Computed values

PdV2O6 in P-1 by r2SCAN+U+rVV10 → incompressibility 32 GPa
ordered Ge0.75Si0.25 in P3m1, No. 156 by r2SCAN+rVV10 → V/N 22 Å³ per atom
CsBe4P3 in P4/mmm, No. 123 by r2SCAN meta-GGA → V/N 17 Å³ per atom
RaPdSi in P213, (110) surface by DFT (PBEsol) → work function φ 2.3 eV